| formula | system | theory | remark | result |
|---|---|---|---|---|
| reaction CoCp2* → Co(cyclo[CCHCHCHCH])(Cp)* + H* on Co/Si-terminated CoSi(100) precovered with 10.2 H per nm² | 1.56 nm² surface supercell | rev-vdW-DF2 | this method missed its lab check on clean surfaces' barriers; it binds differently on the clean surface | ΔΔE_TS (covered − clean, each vs. gas phase) 0.43 eV |
| M-phase (P21/c) ZrO2 (111) film with 6 layers of metal ions and vacuum on both sides | bare, La_Zr and H_i co-doping, 1 and 1 per 49 Å² cell, dopants in the first cation layer at the surface | one-shot HSE06 on r2SCAN+rVV10 orbitals and geometries | not checked against measurements; the k-mesh can miss a band edge | ionization energy of the surface near the dopants 6.89 eV; ionization energy I of the face farther from the dopants 7.86 eV; electron affinity E_ea of the film face nearer the dopant atoms 1.49 eV; far-side electron affinity 2.47 eV; theoretical energy gap (counting any surface states) 5.39 eV |
| monoclinic hafnium oxide | C substituting for O complexed with La substituting for Hf, 3-fold Hf-coordinated O site, mean distance 2.08 Å, total magnetic moment 2 μB for q = +1 and 1 μB for q = 0, metastable configuration for q = 0 | HISS | it has rearranged away from the named sites; one charge is never the lowest (negative U); the host also self-traps holes; such values missed their lab check | PL band width W(0 K) for hole capture by the 0 state 0.55 eV |
| one additional O atom incorporated in an amorphous W64B20N16 matrix | ensemble average over cells | r²SCAN | not checked against measurements; a most stable site has a host atom moved to another place, and a lower one may have been missed; an unconverged hop may be higher; a learned potential made the glass | zero-point correction to the activation energy of diffusion -0.02 eV |
| wurtzite zinc oxide | Pt substituting for Zn, -1 charge state, spin 1/2, Pt relaxed off-center | HSE06 | - | d(Pt–O) for the 2 closest O neighboring Pt or its starting site 2.03 angstrom; spring constant for stretching between platinum and each of the 2 closest oxygen atoms adjacent to it or to its initial position 11.9 eV/Å²; Pt–O distance for the 3rd nearest O atom among the neighbors of Pt and of its initial site 2.35 angstrom; Pt–O stretching force constant for the 3rd nearest O among the neighbors of Pt and of its initial site 2.0 eV/Å²; platinum–oxygen separation for the 4th closest O in the combined coordination environment of Pt and its unrelaxed site 3.03 angstrom; Pt–O stretching force constant for the 4th nearest O among the neighbors of Pt and of its initial site 0.6 eV/Å² |
| an α-In2Se3-type monolayer of Al2S2Se (S-Al-Se-Al-S from the bottom) | uniform polarization reversal at fixed lattice, at the transition state | r2SCAN+rVV10 | not checked against measurements | min. Al-S bond length (Al CN 6) 2.30 angstrom; longest Al–S bond length (6-fold coordinated Al) 2.36 angstrom; min. Al-Se bond length (Al CN 6) 2.34 angstrom; longest Al–Se bond length (6-fold coordinated Al) 3.45 angstrom |
| alpha-alumina | Ga substituting for Al complexed with an Al monovacancy, charge -1, spin 1, about C1 symmetry, nucleus: O with 4 Al at 1.86 to 2.04 Å, 9.21 Å from the atom with the most spin | HSE06 | - | p contribution to the site's PAW-sphere spin magnetisation 0.099 electrons |
| oxidation of the Si-Ge bond of Si(GeH3)3-GeH3, a molecular model of SiGe, by CH₃C(O)OOH with HF in aqueous solution | concerted oxidation pathway, 3 extra explicit waters, 1 mol L⁻¹ pre-associated etchant | LC-ωPBE-D3(BJ)/SMD//B3LYP-D4 | this method missed its lab check | G(reactant complex) − G(separated reactants) at 25 °C 17.3 kJ mol⁻¹; ΔG_TS relative to separated reactants, Si-O formation, Ge-O formation, Si-Ge scission, O-O scission and transfer of 3 H, 25 °C 143.0 kJ mol⁻¹; free energy of the product complex with respect to the isolated reactants at 25 °C -385.8 kJ mol⁻¹ |
| AsGaIn≡As• defect near the interface of Al2O3 on As-ended In0.5Ga0.5As(001) | 1.4 Å into the In0.5Ga0.5As from interface 2, the lower As-terminated (001) face of In0.5Ga0.5As against Al2O3, total charge 0, reaction: among the atoms of As-Cl + H2O, a step that breaks As-Cl, Al-O, Al-O and O-H and forms As-O, O-H, O-Al, Al-Cl and Al-O | r2SCAN+rVV10 | one path at one site in one model; an end point may not be fully relaxed; the path dips below its start; not checked against measurements | relative energy of the initial configuration (zero: neutral passivated defect alone + gaseous H2O) -0.90 eV |
| outward diffusion of Cl at the Al-terminated γ-TiAl(110) surface | indices of the four-atom cell, 1.5 Cl atoms/nm², from its most stable site up to 2.15 Å deep to that on the surface | RPBE on rescaled rev-vdW-DF2 geometries | not checked against measurements; metastable, as a structure with a displaced host atom lies lower; the saddle leads to a state with a displaced host atom | effective barrier for the overall process, ZPE not included 0.16 eV |
| a-LaAlO3 | reaction Al-O + HCl → Al-Cl + H-O of one molecule with one Al-O bond, single representative site, bond length 1.73 Å, nearest neighbors 4 O for the attacked Al and 2 Al and 2 La for the leaving O, whose other bonds lie at 84°, 118° and 131° to the breaking bond | r2SCAN+rVV10 | this method missed its lab check on reaction energies; a learned potential made the glass; other bonds change too; the search is unsure in glasses with a metal; the molecule falls apart with no barrier; the attacked bond doesn't fully break; includes a lasting rearrangement of the glass | Δ_rG at 25 °C and gas partial pressures of 1 bar each 1.27 eV; Δ_rG at 400 °C and gas partial pressures of 1 bar each 1.87 eV; Δ_rG at 900 °C and gas partial pressures of 1 bar each 2.66 eV |
| Zr at the coincidence interface of Ru(0001) with Ti-terminated TiN(111) | one solute atom per 1.01 nm², matched at 16:13 surface cells, rotated by 13.9°, TiN strained by 0.3% and 0.3% | r²SCAN | not checked against measurements; an idealized interface, with no sites tried inside the TiN | segregation energy at the most stable site, relative to a substitutional site in bulk Ru (negative = favorable segregation) -0.33 eV |